{"compound": "Mg2Cu2SnGe", "space_group": "P-4m2", "method": "r²SCAN+rVV10, from the optical spectrum", "ωp,intra [eV]": 6.80}
{"compound": "MgNbO3", "space_group": "R3c", "method": "r²SCAN, from the optical spectrum", "ωp,intra [eV]": 1.56}
{"compound": "CuZnSe2", "space_group": "I-42d", "method": "r²SCAN, from the optical spectrum", "ωp,intra [eV]": 3.64}
{"compound": "Sc5Se6", "space_group": "C2/m", "method": "r²SCAN, from the optical spectrum", "ωp,intra [eV]": 3.90}
{"compound": "LuSe2", "space_group": "P4/nmm", "method": "r²SCAN, from the optical spectrum", "ωp,intra [eV]": 5.68}
{"compound": "ZnSc8Ti9N18", "space_group": "R3m", "method": "r²SCAN, from the optical spectrum", "ωp,intra [eV]": 4.12}
{"compound": "SrPd2Au4", "space_group": "I4/mmm", "method": "r²SCAN, from the optical spectrum", "ωp,intra [eV]": 3.83}
{"compound": "K2Nd3Te2Se2S", "space_group": "R3m", "method": "r²SCAN+rVV10, from the optical spectrum", "ωp,intra [eV]": 2.22}
{"compound": "Be5Si3", "space_group": "Cmcm", "system": "wavelength: 633, thickness: 10", "method": "r²SCAN, from the optical spectrum", "ωp,intra [eV]": 3.23}
{"compound": "Y3N2", "space_group": "R-3m", "method": "r²SCAN+D4, from the optical spectrum", "ωp,intra [eV]": 2.74}
{"compound": "Ba3SrSi4", "space_group": "Pmm2", "method": "r²SCAN, from the optical spectrum", "ωp,intra [eV]": 1.79}
{"compound": "Sc3O2S2", "space_group": "R-3m", "method": "r²SCAN, from the optical spectrum", "ωp,intra [eV]": 2.84}
{"compound": "Ba6NiIn2", "space_group": "P21/c", "system": "wavelength: 633, thickness: 10", "method": "r²SCAN, from the optical spectrum", "ωp,intra [eV]": 1.03}
{"compound": "K2AgAu", "space_group": "Pmma", "method": "r²SCAN+rVV10, from the optical spectrum", "ωp,intra [eV]": 1.61}
{"compound": "Ba4Bi3TeO12", "space_group": "R-3", "method": "r²SCAN+rVV10, from the optical spectrum", "ωp,intra [eV]": 1.34}
{"compound": "Pd2CuSn", "space_group": "P4/mmm", "method": "r²SCAN, from the optical spectrum", "ωp,intra [eV]": 6.47}
{"compound": "Zr6S", "space_group": "F222", "system": "wavelength: 633, thickness: 10", "method": "r²SCAN, from the optical spectrum", "ωp,intra [eV]": 1.06}
{"compound": "Ba4Bi3HgO12", "space_group": "R-3", "method": "r²SCAN+rVV10, from the optical spectrum", "ωp,intra [eV]": 2.25}
{"compound": "Ti4CO3", "space_group": "Pm-3m", "method": "r²SCAN, from the optical spectrum", "ωp,intra [eV]": 4.57}
{"compound": "TiNb2S9", "space_group": "P21/m", "method": "r²SCAN, from the optical spectrum", "ωp,intra [eV]": 4.53}
{"compound": "Ti4N5", "space_group": "I4/m", "method": "r²SCAN, from the optical spectrum", "ωp,intra [eV]": 3.58}
{"compound": "SrZn5", "space_group": "P6/mmm", "method": "r²SCAN, from the optical spectrum", "ωp,intra [eV]": 6.05}
{"compound": "CsBa5Ta4Nb2O18", "space_group": "P4/mmm", "method": "r²SCAN, from the optical spectrum", "ωp,intra [eV]": 3.97}
{"compound": "Li4In11Sb", "space_group": "I4/mmm", "method": "r²SCAN+rVV10, from the optical spectrum", "ωp,intra [eV]": 6.39}
{"compound": "CoTi2NbS6", "space_group": "R-3", "method": "r²SCAN, from the optical spectrum", "ωp,intra [eV]": 2.32}
{"compound": "Sr2La4Bi3O4Te", "space_group": "P4/mmm", "method": "r²SCAN, from the optical spectrum", "ωp,intra [eV]": 4.09}
{"compound": "Sr4TaO6", "space_group": "I4/mcm", "method": "r²SCAN, from the optical spectrum", "ωp,intra [eV]": 2.43}
{"compound": "Pa2Fe3Co", "space_group": "P63/mmc", "method": "r²SCAN, from the optical spectrum", "ωp,intra [eV]": 2.93}
{"compound": "ScTaNb4S18", "space_group": "Pm", "method": "r²SCAN, from the optical spectrum", "ωp,intra [eV]": 1.93}
{"compound": "RbAg2", "space_group": "P6/mmm", "method": "r²SCAN+rVV10, from the optical spectrum", "ωp,intra [eV]": 4.44}
{"compound": "Li2InAl", "space_group": "R-3m", "method": "r²SCAN, from the optical spectrum", "ωp,intra [eV]": 3.23}
{"compound": "Mg14Ti7O12N9", "space_group": "P3m1", "method": "r²SCAN, from the optical spectrum", "ωp,intra [eV]": 2.53}